Calculated properties

Al on Ge's site next to F on O's site in α-quartz GeO2 (P3121) (charge +1, spin 1/2, about C1 symmetry, nucleus: Ge with 4 O at 1.73 to 1.74 Å, 3.54 Å from the atom with the most spin) was studied in HSE06 hybrid DFT (remark: HSE06, which gave the structure, may spread the hole too far), where its e²qQ/h of ⁷³Ge equals -7.67 MHz, its asymmetry parameter η equals 0.57, its spin-up minus spin-down electron count in the atom's Voronoi cell equals -0.001 electrons and its l = 1 component of the spin population in the atom's PAW sphere equals -0.001 electrons.